Compound  System  Functional  Mixing energy relative to isostructural HfZrSe4 and HfZrS4 sheets [meV atom⁻¹]
ordered Hf0.5Zr0.5Se0.5S1.5  atomically thin sheet  PET-OMAD-S (machine-learned potential)  0.181